compound & symmetry & case & method & two-signed Seebeck coefficient S (T = 600 K) [uV/K] \\
\hline
Bi2CaTe4 & R-3m, No. 166 & temperature: 600, bands: hse06, doping: 21 & Boltzmann transport in two models of scattering (r2SCAN's bands fitted to HSE06's, with spin-orbit coupling) & -19 \\
tetradymite (Bi2Te2S) & - & temperature: 600, bands: hse06, doping: 19 & Boltzmann transport in two models of scattering (r2SCAN's bands fitted to HSE06's, with spin-orbit coupling) & 0.0 \\